First-principles data

crystal, symmetry, method, remark, static dielectric constant κ, measured
Al6P3SbAs2, C2, DFT-PBE, doubtful, 11, -
GeO₄Ti, No. 65, DFT-PBEsol, doubtful, 67, -
AlGaO₃, No. 155, DFT-PBEsol, -, 13, -
AlSb, -, DFT-PBE, doubtful, 13, static permittivity = 11 (zincblende)
GeS₂, No. 137, r²SCAN+D3(BJ)-ATM, -, 8, -
AlGa₃N₄, No. 221, DFT-PBEsol, doubtful, 41, -
Li4Cl3Br, R-3m, DFT-PBE, -, 17, -
Li₈SSe₃, No. 221, DFT-PBE, -, 8, -
MgCN2, C2/m, DFT-PBEsol, -, 8, -
GeHfO₈Sn₂, No. 71, DFT-PBE, doubtful, 20, -
Li3Al2GaO6, C2/m, DFT-PBEsol, -, 13, -
GaLuO3, R3c, DFT-PBEsol, -, 15, -
B₂K₂O₆Zr, No. 166, DFT-PBE, -, 10, -
Br₅ClCs₂Sn, No. 107, DFT-PBEsol, -, 7, -
InAlP2, Cm, DFT-PBE, -, 12, -
CO₄Si, No. 20, DFT-PBEsol, -, 5, -
rhombohedral NaNbO₃, No. 161, DFT-PBEsol, -, 53, "NaNbO3 (Pbcm): static permittivity = 260 (298 K, at 1 kHz)"
YLuO3, R3c, DFT-PBEsol, -, 15, -
MgO₃S₂Zn₄, No. 8, DFT-r2SCAN, -, 9, -
Al₂AsGa₃InN₅, No. 143, DFT-PBEsol, -, 13, -
Cd2SnGeO6, R3, DFT-PBEsol, doubtful, 25, -
NbO₈Sc₂Ta, No. 21, DFT-PBEsol, -, 59, -
α-BeI₂, -, r²SCAN+D3(BJ), -, 5, -
Th2SiGeO8, I-4m2, DFT-PBEsol, -, 14, -
C₂PtRb₂, No. 164, DFT-PBEsol, doubtful, 13, -
O₆Sr₂TiZr, No. 225, DFT (LDA), -, 322, -
MgO₅Zn₄, No. 44, DFT-r2SCAN, -, 8, -
CsCl-type BrCs, No. 221, DFT-PBEsol, -, 8, "static permittivity = 6.38 (CsCl structure, 298 K, at 1.6 kHz)"
In₂N₅Sc₃, No. 12, DFT-PBE, -, 52, -
HNa, No. 225, PBE+D3(BJ), -, 9, -
GaInS₃, No. 148, DFT-PBEsol, doubtful, 23, -
GeO₄Sn, No. 109, DFT-PBEsol, doubtful, 16, -